DFT results

| crystal | space group | functional | result |
|---|---|---|---|
| LaAuSb2 | P4/nmm | DFT (r2SCAN) | crystallographic density Dx 9.07 g/cc; signed distance to the hull of all other phases (positive above) 39 meV atom⁻¹; cohesion energy 3.98 eV atom⁻¹; DOS(EF) 0.24 per eV per atom |
| CaNb2O6 | Cmcm | hybrid DFT (HSE06) | calculated bandgap energy 3.27 eV |
| Li7BiO6 | R3 | r2SCANh | calculated bandgap energy 3.71 eV |
| Ag2HgGeTeS3 | Cm | r2SCANh | magnetization M 0.00 μB per atom |